Ca substituting for Si (Ca_Si) in 4H-silicon carbide (4H, site Si_k, q = +1, 2S = 3, n_def = 1 × 10²⁰ cm⁻³, no phonon-carrier scattering) was studied in r2SCAN + T-matrix and Boltzmann transport (remark: this method missed its lab check on dopants that give free carriers; the defect's scattering is probably a little low; leaves out scattering by the defect's spin or reorientation), where its κ_lat perpendicular to c at 300 K equals 163 W m⁻¹ K⁻¹ and its c-axis lattice thermal conductivity κL at 300 K equals 142 W m⁻¹ K⁻¹.

Be substituting for Ga (Be_Ga) in ZnInGaO4 (indium gallium zinc oxide) (R3m, No. 160) (ordered cell, q = -1, no phonon-electron scattering, n_def = 1e20 cm⁻³, isotropic average) was studied in r2SCAN + T-matrix and Boltzmann transport (remark: this method missed its lab check on dopants that give free carriers; the real, disordered material conducts heat much less well), where its lattice thermal conductivity κL at 300 K in the mass-only approximation for defect scattering equals 23.9 W m⁻¹ K⁻¹.

La on Ga's site in wurtzite GaN (P63mc) (neutral, averaged over directions) was studied in r2SCAN + T-matrix and Boltzmann transport (remark: this method missed its lab check), where its lattice contribution to the thermal conductivity at 300 K with 1 × 10¹⁷ defects per cm³ equals 239 W m⁻¹ K⁻¹, its kL (300 K, defect conc. 1e18 cm⁻³) equals 228 W m⁻¹ K⁻¹, its phonon contribution to the thermal conductivity at 300 K with 1 × 10¹⁹ defects per cm³ equals 182 W m⁻¹ K⁻¹, its lattice heat conductivity for 1 × 10²⁰ defects per cubic centimetre at 300 K equals 91.1 W m⁻¹ K⁻¹ and its κph (T = 300 K, n_def = 1 × 10²¹ cm⁻³) equals 27.9 W m⁻¹ K⁻¹.

Vanadium substituting for Al in wurtzite aluminum nitride (P6_3mc, No. 186) (+2 charge state, 1 × 10²⁰ defects per cm³, excluding phonon scattering by free carriers) was studied in HSE06 (partly with r2SCAN force constants) + T-matrix and Boltzmann transport (remark: the same calculation in r2SCAN missed its lab check on dopants that give free carriers; the defect's scattering is probably a little low), where its κ_lat perpendicular to c at 300 K equals 218 W m⁻¹ K⁻¹ and its c-axis lattice thermal conductivity κL at 300 K equals 199 W m⁻¹ K⁻¹.

Within r2SCAN + T-matrix and Boltzmann transport, Nb substituting for Hf (Nb_Hf) in baddeleyite-type hafnium oxide (defect charge +1, conc. 1E20 cm-3, w/o free-carrier scattering, directional avg.) (remark: this method missed its lab check on dopants that give free carriers; the defect's scattering is probably a little low; the host's anharmonic force constants fit less well than usual) is found to have a lattice thermal conductivity κL at 300 K including only the force-constant perturbation of the defect of 12.7 W m⁻¹ K⁻¹.

Ti substituting for Ga (Ti_Ga) in monoclinic gallium oxide (direction-averaged, octahedral Ga position, defect charge +1, carrier scattering of phonons omitted) was studied in PBEsol (partly with r2SCAN force constants) + T-matrix and Boltzmann transport (remark: the same calculation in r2SCAN missed its lab check on dopants that give free carriers; the defect's scattering is probably a little low; the change in the bonds probably reaches beyond the atoms calculated), where its lattice contribution to the thermal conductivity at 300 K with 1 × 10¹⁷ defects per cm³ equals 17.0 W m⁻¹ K⁻¹, its kL (300 K, defect conc. 1e18 cm⁻³) equals 17.0 W m⁻¹ K⁻¹, its phonon contribution to the thermal conductivity at 300 K with 1 × 10¹⁹ defects per cm³ equals 16.9 W m⁻¹ K⁻¹, its lattice heat conductivity for 1 × 10²⁰ defects per cubic centimetre at 300 K equals 16.2 W m⁻¹ K⁻¹ and its κph (T = 300 K, n_def = 1 × 10²¹ cm⁻³) equals 12.6 W m⁻¹ K⁻¹.

Ir on Al's site in α-Al2O3 (R-3c) (neutral, 1e20 defects/cm³, averaged over directions) was studied in r2SCAN + T-matrix and Boltzmann transport (remark: this method missed its lab check), where its kL (T = 300 K, boundary scattering length 20 nm) equals 10.7 W m⁻¹ K⁻¹, its kL (T = 300 K, boundary scattering length 100 nm) equals 15.5 W m⁻¹ K⁻¹ and its kL (T = 300 K, boundary scattering length 1000 nm) equals 21.2 W m⁻¹ K⁻¹.

In substituting for Be (In_Be) in wurtzite beryllium oxide (-1 charge state, 1 × 10²⁰ defects per cm³, excluding phonon scattering by free carriers) was studied in HSE06 (partly with r2SCAN force constants) + T-matrix and Boltzmann transport (remark: the same calculation in r2SCAN missed its lab check on dopants that give free carriers; the defect's scattering is probably a little low; from a small supercell, whose images affect the defect strongly), where its κ_lat perpendicular to c at 300 K equals 104 W m⁻¹ K⁻¹ and its c-axis lattice thermal conductivity κL at 300 K equals 114 W m⁻¹ K⁻¹.

Ta substituting for Zn (Ta_Zn) in wurtzite zinc oxide (q = +3, without phonon-carrier scattering, orientational average) was studied in HSE06 (partly with r2SCAN force constants) + T-matrix and Boltzmann transport (remark: the same calculation in r2SCAN missed its lab check on dopants that give free carriers; the defect's scattering is probably a little low), where its lattice contribution to the thermal conductivity at 300 K with 1 × 10¹⁷ defects per cm³ equals 53.9 W m⁻¹ K⁻¹, its kL (300 K, defect conc. 1e18 cm⁻³) equals 52.2 W m⁻¹ K⁻¹, its phonon contribution to the thermal conductivity at 300 K with 1 × 10¹⁹ defects per cm³ equals 43.2 W m⁻¹ K⁻¹, its lattice heat conductivity for 1 × 10²⁰ defects per cubic centimetre at 300 K equals 22.5 W m⁻¹ K⁻¹ and its κph (T = 300 K, n_def = 1 × 10²¹ cm⁻³) equals 7.80 W m⁻¹ K⁻¹.

Within HSE06 (partly with r2SCAN force constants) + T-matrix and Boltzmann transport, In on Al's site in zinc-blende AlAs (F-43m) (neutral) (remark: the same calculation in r2SCAN missed its lab check) is found to have a lattice contribution to the thermal conductivity at 300 K with 1 × 10¹⁷ defects per cm³ of 99.6 W m⁻¹ K⁻¹, a kL (300 K, defect conc. 1e18 cm⁻³) of 95.8 W m⁻¹ K⁻¹, a phonon contribution to the thermal conductivity at 300 K with 1 × 10¹⁹ defects per cm³ of 76.9 W m⁻¹ K⁻¹, a lattice heat conductivity for 1 × 10²⁰ defects per cubic centimetre at 300 K of 39.5 W m⁻¹ K⁻¹ and a κph (T = 300 K, n_def = 1 × 10²¹ cm⁻³) of 14.7 W m⁻¹ K⁻¹.

Erbium replacing indium in ZB InAs (defect conc. 1E20/cm³, charge 0) was studied in HSE06 (partly with r2SCAN force constants) + T-matrix and Boltzmann transport (remark: the same calculation in r2SCAN missed its lab check), where its kL (T = 300 K, boundary scattering length 20 nm) equals 2.87 W m⁻¹ K⁻¹, its kL (T = 300 K, boundary scattering length 100 nm) equals 5.56 W m⁻¹ K⁻¹ and its kL (T = 300 K, boundary scattering length 1000 nm) equals 9.77 W m⁻¹ K⁻¹.

Interstitial Cu in zinc-blende AlP (F-43m) (charge +1, no free-carrier scattering, 1e20 defects/cm³) was studied in r2SCAN + T-matrix and Boltzmann transport (remark: this method missed its lab check on dopants that give free carriers; the defect's scattering is probably a little low), where its phonon thermal conductivity at 300 K including only the defect's force-constant perturbation and not its mass equals 85.1 W m⁻¹ K⁻¹.

zinc-blende boron arsenide was studied in HSE06 (partly with r2SCAN force constants) + Boltzmann transport (3- and 4-phonon scattering) (remark: only informally compared with measurements), where its κL (300 K, isotopically pure) equals 1950 W m⁻¹ K⁻¹.

Within r2SCAN + T-matrix and Boltzmann transport, B on C's site in C (Fd-3m) (charge -1, no free-carrier scattering, 1e20 defects/cm³) (remark: this method missed its lab check on dopants that give free carriers) is found to have a kL (T = 300 K, boundary scattering length 20 nm) of 76.7 W m⁻¹ K⁻¹, a kL (T = 300 K, boundary scattering length 100 nm) of 300 W m⁻¹ K⁻¹ and a kL (T = 300 K, boundary scattering length 1000 nm) of 1090 W m⁻¹ K⁻¹.

Si substituting for P (Si_P) in zinc-blende gallium phosphide (q = -1, without phonon-carrier scattering) was studied in HSE06 (partly with r2SCAN force constants) + T-matrix and Boltzmann transport (remark: the same calculation in r2SCAN missed its lab check on dopants that give free carriers; the defect's scattering is probably a little low), where its lattice contribution to the thermal conductivity at 300 K with 1 × 10¹⁷ defects per cm³ equals 114 W m⁻¹ K⁻¹, its kL (300 K, defect conc. 1e18 cm⁻³) equals 114 W m⁻¹ K⁻¹, its phonon contribution to the thermal conductivity at 300 K with 1 × 10¹⁹ defects per cm³ equals 112 W m⁻¹ K⁻¹, its lattice heat conductivity for 1 × 10²⁰ defects per cubic centimetre at 300 K equals 97.2 W m⁻¹ K⁻¹ and its κph (T = 300 K, n_def = 1 × 10²¹ cm⁻³) equals 57.2 W m⁻¹ K⁻¹.

Within r2SCAN + T-matrix and Boltzmann transport, Ta substituting for B (Ta_B) in zinc-blende boron phosphide (F-43m, No. 216) (neutral defect with 2 unpaired electrons) (remark: this method missed its lab check; leaves out scattering by the defect's spin or reorientation) is found to have a lattice contribution to the thermal conductivity at 300 K with 1 × 10¹⁷ defects per cm³ of 466 W m⁻¹ K⁻¹, a kL (300 K, defect conc. 1e18 cm⁻³) of 431 W m⁻¹ K⁻¹, a phonon contribution to the thermal conductivity at 300 K with 1 × 10¹⁹ defects per cm³ of 293 W m⁻¹ K⁻¹ and a lattice heat conductivity for 1 × 10²⁰ defects per cubic centimetre at 300 K of 103 W m⁻¹ K⁻¹.

Fe substituting for Si (Fe_Si) in beta-silicon nitride (P6_3/m, No. 176) (defect conc. 1E20/cm3, q = -1, 5 unpaired e⁻, directional avg., excl. free-carrier scattering) was studied in HSE06 (partly with r2SCAN force constants) + T-matrix and Boltzmann transport (remark: the same calculation in r2SCAN missed its lab check on dopants that give free carriers; the defect's scattering is probably a little low; leaves out scattering by the defect's spin or reorientation; this method makes the pure crystal's conductivity far too high), where its kL (T = 300 K, boundary scattering length 20 nm) equals 17.7 W m⁻¹ K⁻¹, its kL (T = 300 K, boundary scattering length 100 nm) equals 33.6 W m⁻¹ K⁻¹ and its kL (T = 300 K, boundary scattering length 1000 nm) equals 59.3 W m⁻¹ K⁻¹.

W substituting for B (W_B) in cubic boron nitride (1 × 10^20 defects per cm^3, each with charge +1 and 2 unpaired electrons, no phonon scattering by free carriers) was studied in PBEsol (partly with r2SCAN force constants) + T-matrix and Boltzmann transport (remark: the same calculation in r2SCAN missed its lab check on dopants that give free carriers; the defect's scattering is probably a little low; leaves out scattering by the defect's spin or reorientation; from a small supercell, whose images affect the defect strongly), where its lattice thermal conductivity κL at 300 K including only the force-constant perturbation of the defect equals 355 W m⁻¹ K⁻¹.

P substituting for Ga (P_Ga) in ZB gallium arsenide (charge state +1, 1 unpaired electron, free-carrier scattering neglected) was studied in HSE06 (partly with r2SCAN force constants) + T-matrix and Boltzmann transport (remark: the same calculation in r2SCAN missed its lab check on dopants that give free carriers; the defect's scattering is probably a little low; leaves out scattering by the defect's spin or reorientation; from a small supercell, whose images affect the defect strongly), where its lattice contribution to the thermal conductivity at 300 K with 1 × 10¹⁷ defects per cm³ equals 45.9 W m⁻¹ K⁻¹, its kL (300 K, defect conc. 1e18 cm⁻³) equals 43.6 W m⁻¹ K⁻¹, its phonon contribution to the thermal conductivity at 300 K with 1 × 10¹⁹ defects per cm³ equals 33.9 W m⁻¹ K⁻¹, its lattice heat conductivity for 1 × 10²⁰ defects per cubic centimetre at 300 K equals 17.4 W m⁻¹ K⁻¹ and its κph (T = 300 K, n_def = 1 × 10²¹ cm⁻³) equals 5.41 W m⁻¹ K⁻¹.

Within r2SCAN + T-matrix and Boltzmann transport, an interstitial Zn atom (Zn_i) in diamond-cubic germanium (neutral charge state, defect density 1×10²⁰ cm⁻³) (remark: this method missed its lab check; sensitive to a small gap between the defect's levels) is found to have a kL (T = 300 K, boundary scattering length 20 nm) of 6.59 W m⁻¹ K⁻¹, a kL (T = 300 K, boundary scattering length 100 nm) of 12.2 W m⁻¹ K⁻¹ and a kL (T = 300 K, boundary scattering length 1000 nm) of 19.8 W m⁻¹ K⁻¹.

Au substituting for In (Au_In) in bixbyite indium oxide (In site with S6 symmetry, charge state +2, free-carrier scattering neglected) was studied in HSE06 (partly with r2SCAN force constants) + T-matrix and Boltzmann transport (remark: the same calculation in r2SCAN missed its lab check on dopants that give free carriers; the defect's scattering is probably a little low), where its lattice contribution to the thermal conductivity at 300 K with 1 × 10¹⁷ defects per cm³ equals 12.8 W m⁻¹ K⁻¹, its kL (300 K, defect conc. 1e18 cm⁻³) equals 12.7 W m⁻¹ K⁻¹, its phonon contribution to the thermal conductivity at 300 K with 1 × 10¹⁹ defects per cm³ equals 12.6 W m⁻¹ K⁻¹, its lattice heat conductivity for 1 × 10²⁰ defects per cubic centimetre at 300 K equals 11.7 W m⁻¹ K⁻¹ and its κph (T = 300 K, n_def = 1 × 10²¹ cm⁻³) equals 7.84 W m⁻¹ K⁻¹.

F on O's site in rutile SnO2 (P42/mnm) (charge +1, no free-carrier scattering, averaged over directions) was studied in r2SCAN + T-matrix and Boltzmann transport (remark: this method missed its lab check on dopants that give free carriers; the defect's scattering is probably a little low), where its lattice contribution to the thermal conductivity at 300 K with 1 × 10¹⁷ defects per cm³ equals 47.1 W m⁻¹ K⁻¹, its kL (300 K, defect conc. 1e18 cm⁻³) equals 47.1 W m⁻¹ K⁻¹, its phonon contribution to the thermal conductivity at 300 K with 1 × 10¹⁹ defects per cm³ equals 46.7 W m⁻¹ K⁻¹, its lattice heat conductivity for 1 × 10²⁰ defects per cubic centimetre at 300 K equals 43.0 W m⁻¹ K⁻¹ and its κph (T = 300 K, n_def = 1 × 10²¹ cm⁻³) equals 28.4 W m⁻¹ K⁻¹.